{"compound": "N3TaW2", "space_group": "R32", "method": "LDA", "remark": "doubtful: it includes the strain energy of another functional's geometry", "ΔE_f [eV per atom]": -0.86}
{"compound": "Co2CrSn", "space_group": "Fm-3m", "method": "r²SCAN", "mean atomic volume [Å3/atom]": 13.2}
{"compound": "Ag2MnSiS4", "space_group": "I-42m", "system": "spins parallel", "method": "PBEsol", "cell parameter a [Å]": 5.367, "cell parameter along the c axis [Å]": 11.39, "density [g/cc]": 4.323, "average distance from each atom to its closest neighbor [Å]": 2.263}
{"compound": "Ba2Bi2O5", "space_group": "Ima2", "method": "PBEsol", "orientationally averaged effective hole mass (harmonic average) [m0]": 0.212, "median optical transition energy E_med [eV]": 5.053}
{"compound": "Ge3Hf8Ni", "space_group": "P422", "method": "TM", "DOS near E_F (about ±0.4 eV) [states/eV per atom]": 0.799}
{"compound": "EuIn2Ni2", "space_group": "C2/m", "method": "PBEsol", "density [g/cc]": 8.405, "average distance from each atom to its closest neighbor [Å]": 2.594, "cell parameter a [Å]": 10.12, "lattice parameter b [Å]": 4.022, "cell parameter along the c axis [Å]": 5.002, "angle β between the conventional lattice vectors a and c [deg]": 104.5}
{"compound": "Ga3In3P2Sb4", "space_group": "Cm", "method": "WC", "remark": "doubtful: it includes the strain energy of another functional's geometry", "ΔE_f [eV per atom]": -0.10}
{"compound": "HfS3", "space_group": "P21/m", "method": "SCAN0", "calculated band gap [eV]": 2.84, "measured": "optical gap 2.8 eV (ZrSe3 type, optical absorption)"}